Calculated properties

Sr₂PdCuAs₄ in #38, (1 1 0) surface, 7.9 Å film by r2SCAN → mean nearest-neighbor separation 2.593 angstrom, distance between the top and bottom atomic planes of the slab 6.662 angstrom, minimum interatomic distance 2.283 angstrom
Ir₂ZnAl in #225, (1 1 0) surface, 6.3 Å film by r2SCAN → mean nearest-neighbor separation 2.544 angstrom, distance between the top and bottom atomic planes of the slab 4.700 angstrom, minimum interatomic distance 2.497 angstrom